DFT results

* Me-amd adsorbed on Ru(10-15), Me-amd: N,N'-dimethylacetamidinate: optB88-vdW//rev-vdW-DF2 (remark: the same calculation in rev-vdW-DF2 missed its lab check) formation energy (against CH4(g), NH3(g) and H2(g)) 1.81 eV
* Ta(CH3CH(CH2)CH3)Br4 adsorbed on Al-terminated Al3Ta(110): RPBE//rev-vdW-DF2 (remark: the same calculation in rev-vdW-DF2 missed its lab check) formation energy (against Ta(s), HBr(g), CH4(g) and H2(g)) -0.11 eV
* Mo(HI)(NH)I3 on β-Mo2N(001) with both Mo and N atoms in the terminating layer: r2SCAN+rVV10//rev-vdW-DF2 (remark: the same calculation in rev-vdW-DF2 missed its lab check; the program warned about an electronic state; some starts fell apart, so it may be short-lived) formation energy (against Mo(s), HI(g), NH3(g) and H2(g)) -7.03 eV
* CH2NCH adsorbed on Ni/Si-terminated NiSi(111): rev-vdW-DF2 (remark: this method missed its lab check) formation energy (against CH4(g), NH3(g) and H2(g)) 1.93 eV
* interstitial hydrogen near the interface between amorphous Al2O3 and the underlying amorphous InGa3Zn2O8, on the a-Al2O3 side, 1.9 Å from interface 1, bonds: 1 O at charge +1, 1 Ga at charge -1, Fermi level at the valence band maximum of a-InGa3Zn2O8, chemical potential from H2 molecules: r2SCAN (remark: one site in one model; the H stays a proton, with its electrons on the stack's own atoms; not checked against measurements) formation energy (charge 0) 0.91 eV
* H_ad on the Co/Si-terminated (110) facet of CoSi2: RPBE//rev-vdW-DF2 (remark: the same calculation in rev-vdW-DF2 missed its lab check) formation energy (against H2(g)) -0.14 eV
* V_N defect in the interface region of Si4O5N2 on Si(001), depth 2.1 Å in a-Si4O5N2 from interface 1, site with 3 Si bonds, Fermi level at the Si valence-band maximum, referenced to N2 molecules: HISS (remark: one site in one model; the defect moves or rebonds away from this site; not converged with the cell's size; not checked against measurements) formation energy (charge 0) 4.01 eV
* W(cyclo[CCHCHCHCH])Cp adsorbed on W(110): rev-vdW-DF2 (remark: this method missed its lab check) formation energy (against W(s), CH4(g) and H2(g)) 8.27 eV
* CHCCHCHCC/Mo(111): rev-vdW-DF2 (remark: this method missed its lab check) formation energy (against CH4(g) and H2(g)) 4.39 eV
* nitrogen incorporated in place of oxygen in an amorphous oxide of In, Ga and Zn in the atomic ratio 5:1:3, in place of an O atom that was bonded to Zn at 1.90 and 2.10 Å and In at 2.11 and 2.15 Å, Fermi level at the bottom of the conduction band, with 1/2 N2 and 1/2 O2 as references: r2SCAN (remark: a learned potential made the glass; not checked against measurements, and a related check on crystals missed; a single hole may be bound too weakly; one site in one model) formation energy (charge 0) 4.69 eV
* SiN/PtSi(011), Si-terminated, axes b < a < c: RPBE//rev-vdW-DF2 (remark: the same calculation in rev-vdW-DF2 missed its lab check) formation energy (against NH3(g), SiH4(g) and H2(g)) 1.08 eV
* substitutional nitrogen impurity (N_O) in amorphous Ga2O3, at an O site with original Ga–O bond lengths of 1.86, 1.89 and 1.96 Å, EF at the CBM, referenced to ½N2 and ½O2: HSE06 (remark: a learned potential made the glass; not checked against measurements, and a related check on crystals missed; a single hole may be bound too weakly; one site in one model) formation energy (charge 0) 4.53 eV